Simulation summary

With r²SCAN, we obtain for monoclinic V2RuPt (C2/m) an electric field gradient (EFG) Vzz at platinum nuclei of 7.83 ×10²¹ V/m² and a Pt-site field-gradient asymmetry parameter of 0.03.